Calculated properties

Within an optimally tuned hybrid (PBE-based), La2CuNbO6 (space group P21/c) is found to have a tuned share of exact exchange at short range of 28.5 % and a spread of the Wannier function that it's tuned on of 2.50 Å².

Sr3Be4N4Te (space group I4/mcm) was studied in an optimally tuned hybrid (PBE-based), where its tuned share of exact exchange at short range equals 37.6 % and its spread of the Wannier function that it's tuned on equals 3.25 Å².

Li4TeCl2 (space group Fddd) was studied in an optimally tuned hybrid (PBE-based), where its tuned share of exact exchange at short range equals 47.2 % and its spread of the Wannier function that it's tuned on equals 5.21 Å².

Within an optimally tuned hybrid (PBE-based), Ca4CdO5 (space group I4/m) is found to have a tuned share of exact exchange at short range of 26.2 % and a spread of the Wannier function that it's tuned on of 1.16 Å².

TlBaOBr (space group C2/m) was studied in an optimally tuned hybrid (PBE-based), where its tuned share of exact exchange at short range equals 21.9 % and its spread of the Wannier function that it's tuned on equals 3.88 Å².

NaInSi2O6 clinopyroxene was studied in an optimally tuned hybrid (PBE-based), where its tuned share of exact exchange at short range equals 33.9 % and its spread of the Wannier function that it's tuned on equals 0.92 Å².

trigonal dilithium hexafluorozirconate was studied in an optimally tuned hybrid (PBE-based), where its tuned share of exact exchange at short range equals 43.7 % and its spread of the Wannier function that it's tuned on equals 0.60 Å².

Within an optimally tuned hybrid (PBE-based), CdP2O6 (cadmium metaphosphate) (space group C2/c) is found to have a tuned share of exact exchange at short range of 37.5 % and a spread of the Wannier function that it's tuned on of 1.02 Å².

Within an optimally tuned hybrid (PBE-based), RbGaO2 (space group I-42d) is found to have a tuned share of exact exchange at short range of 27.5 % and a spread of the Wannier function that it's tuned on of 2.74 Å².

Within an optimally tuned hybrid (PBE-based), HfSnO4 (space group Cmmm) is found to have a tuned share of exact exchange at short range of 26.1 % and a spread of the Wannier function that it's tuned on of 0.91 Å².

CsCl-type caesium bromide (space group Pm-3m) was studied in an optimally tuned hybrid (PBE-based), where its tuned share of exact exchange at short range equals 47.6 % and its spread of the Wannier function that it's tuned on equals 2.42 Å².

Within an optimally tuned hybrid (PBE-based), chalcopyrite copper gallium ditelluride is found to have a tuned share of exact exchange at short range of 30.0 % and a spread of the Wannier function that it's tuned on of 3.19 Å².

Within an optimally tuned hybrid (PBE-based), Cs2PdBr4 (cesium tetrabromopalladate) (space group P4/mmm) is found to have a tuned share of exact exchange at short range of 42.3 % and a spread of the Wannier function that it's tuned on of 2.19 Å².